First-principles data

At the r2SCAN+rVV10 level, a Pt interstitial (Pt_i) in CsScPt3 (P-3m1) shows a Pt–host binding energy for a single guest atom of 0.19 eV, a volume change on inserting one Pt atom of -57.7 Å3 and a change in total magnetization of the cell upon insertion of one Pt atom of 0.00 Bohr magnetons.

According to the study of a defect (r2SCAN+rVV10, against HSE06's band edges), interstitial H in GeSiSb2As2 (Pnma) has a formation energy of the defect with the Fermi level at mid-gap, under growth conditions that favour it of 1.43 eV.

At the GGA-PBEsol level, TiTaW2C4 (R-3m) shows a compression modulus of 350 GPa.

At the HSE06+D3 level, Cd5(SH)2S3BrCl (Pmn21) shows an enthalpy of formation of -0.69 eV per atom.

According to HSE06, Ag2AlBO4 (I-4) has a theoretical electronic band gap of 2.48 eV.

According to a search for surface states (r2SCAN), Al4Ge3O12 (C2/c) (remark: may differ on a face or cut of like energy) has a theoretical extension of empty surface states into the gap from the conduction band edge of 0.13 eV, a theoretical intrusion of filled surface bands into the bulk gap of 0.03 eV and a theoretical energy range of the band gap covered by surface states of 0.17 eV.

At the r²SCAN level, La2Cu2Te3Se (P-1) shows a cell volume per atom of 26.8 Å³ per atom.

At the HSE06 level, K3CuS2 (R-3c) shows a theoretical smallest direct gap of 3.47 eV.

According to GGA-PBEsol, YNiIn2 (I4mm) has a theoretical electronic band gap of 0.00 eV.

At the r²SCAN level, Bi2MoO6 (Pca21) shows a total magnetic moment per atom of 0.00 μB/atom.

According to r²SCAN, CuZn2NiS4 (I-42m) has an enthalpy of formation of -0.62 eV per atom.

According to r2SCAN+U, Ba2SrFe2TiO8 (P4/mmm) has a maximum atomic magnetic moment μ_max of 3.77 Bohr magnetons, a saturation magnetisation μ_0M_s of 0.00 T and a FM stabilisation energy against the most favourable competing order of -208 meV per magnetic atom.

At the r²SCAN level, Pd6BiAs2 (P-62m) shows a volumetric mass density of 11.03 g cm⁻³, a decomposition energy (negative if stable) of 105 meV/atom, a cohesive energy per atom of 3.88 eV per atom and a total density of states (TDOS) at EF of 0.66 per eV per atom.

According to r²SCAN, SrAuO2 (C2/m) has a cell volume per atom of 15.8 Å³ per atom.

At the G0W0 with spin-orbit coupling level, BiIn2O3F3 (P21/c) shows a theoretical electronic band gap of 4.09 eV.

According to r²SCAN, the (0001) surface of Ti9Mo6N14 (P63/mcm) has a surface energy σ of 1.88 J m-2.